Calculated properties

Within r2SCAN+U+rVV10, MnCl4 (manganese(IV) chloride) (P2/c) is found to have a Mn atomic magnetic moment μ(Mn) of 3.06 Bohr magnetons.